- 2H-WSSe, neutral S-on-W antisite defect, calculated in a cell of 24 atoms: PBE+rVV10L (remark: doubtful: the moment doesn't fit the electron count, so bands are partly filled on this k-mesh) net magnetic moment of the simulation cell (spin only) 0.568 μ_B, largest on-site spin moment 0.083 μ_B
- rhombohedral indium aluminum gallium oxide (In2AlGaO6) in #146, neutral Al vacancy, calculated in a cell of 40 atoms: PBEsol net magnetic moment of the simulation cell (spin only) 3 μ_B, largest on-site spin moment 0.283 μ_B
- B-Nb2O5 in C2/c, neutral O vacancy (next to 2 Nb), 28-atom cell: PBE net magnetic moment of the simulation cell (spin only) 1.994 μ_B, largest on-site spin moment 0.377 μ_B
- trigonal HfSiC2 in #156, substitutional N impurity at the C site (next to 4 Si), 25% N substitution: PBE (remark: doubtful: the cell isn't fully relaxed) net magnetic moment of the simulation cell (spin only) 0.438 μ_B, largest on-site spin moment 0.057 μ_B
- cubic SnMg4SiO8 in #216, neutral Si-on-Mg antisite defect, calculated in a cell of 28 atoms: r2SCAN (remark: doubtful: the moment doesn't fit the electron count, so bands are partly filled on this k-mesh) net magnetic moment of the simulation cell (spin only) 1.208 μ_B, largest on-site spin moment 0.303 μ_B
- stishovite (SiO2), neutral F at an interstitial site, calculated in a cell of 24 atoms: PBEsol net magnetic moment of the simulation cell (spin only) 1 μ_B, largest on-site spin moment 0.485 μ_B
- ScGaO3 in R3c, Sn substituting for Sc, 25% Sn: LDA (remark: doubtful) net magnetic moment of the simulation cell (spin only) 0.439 μ_B, largest on-site spin moment 0.148 μ_B
- hexagonal ordered Ge1.5Si1.5N4 in #174, neutral N vacancy (next to 1 Ge and 2 Si), calculated in a cell of 28 atoms: LDA (remark: doubtful) net magnetic moment of the simulation cell (spin only) 0.332 μ_B, largest on-site spin moment 0.116 μ_B
- beta-Si3N4, substitutional In impurity at the Si site, 8.33% In substitution: r2SCAN (remark: doubtful: the moment doesn't fit the electron count, so bands are partly filled on this k-mesh) net magnetic moment of the simulation cell (spin only) 0.823 μ_B, largest on-site spin moment 0.180 μ_B
- rhombohedral gallium aluminum oxide (GaAlO3) in #161, neutral Al vacancy, calculated in a cell of 40 atoms: PBEsol net magnetic moment of the simulation cell (spin only) 3 μ_B, largest on-site spin moment 0.340 μ_B
- low-temperature Al11Mn4, substitutional Ge impurity at the Al site (site 3 of 6), sublattice concentration 1/22: PBEsol net magnetic moment of the simulation cell (spin only) 1 μ_B, largest on-site spin moment 0.865 μ_B
- cubic ordered AlAs0.25P0.75 in #215, neutral Al-on-P antisite defect, calculated in a cell of 32 atoms: PBE (remark: doubtful) net magnetic moment of the simulation cell (spin only) 1.998 μ_B
- w-BN in P63mc, C substituting for N, under -0.75% of biaxial strain in the (0001) plane, 1 in 18: PBEsol (remark: doubtful) net magnetic moment of the simulation cell (spin only) 0.429 μ_B, largest on-site spin moment 0.064 μ_B
- sinoite (Si2N2O), neutral N vacancy, calculated in a cell of 30 atoms: r2SCAN+D4 net magnetic moment of the simulation cell (spin only) 1 μ_B, largest on-site spin moment 0.184 μ_B
- hexagonal Ba2CsPI2 in #187, substitutional S impurity at the I site, sublattice concentration 1/8: LDA net magnetic moment of the simulation cell (spin only) 1 μ_B, largest on-site spin moment 0.168 μ_B
- rhombohedral magnesium zinc tin oxide (MgZnSn2O6) in #146, substitutional In impurity at the Sn site (site 2 of 2), sublattice concentration 1/8: PBEsol net magnetic moment of the simulation cell (spin only) 0.998 μ_B, largest on-site spin moment 0.073 μ_B